orthorhombic BiGaPd<sub>2</sub> [Pmmn]
functional: DFT-r2SCAN
bandwidth of hyperbolic dispersion: 0.00 eV
average interband contribution to Im(ε) in the 800–2500 nm range: 36

orthorhombic Pt<sub>2</sub>Rh<sub>2</sub>Zr<sub>7</sub> [Imm2]
functional: DFT-r2SCAN
bandwidth of hyperbolic dispersion: 0.00 eV
average interband contribution to Im(ε) in the 800–2500 nm range: 51

orthorhombic Co<sub>5</sub>LaP<sub>2</sub> [Immm]
functional: DFT-r2SCAN
bandwidth of hyperbolic dispersion: 0.00 eV
average interband contribution to Im(ε) in the 800–2500 nm range: 44

tetragonal Au<sub>4</sub>Nb<sub>5</sub>Pd [P4/mmm]
functional: DFT-r2SCAN
bandwidth of hyperbolic dispersion: 0.00 eV
average interband contribution to Im(ε) in the 800–2500 nm range: 40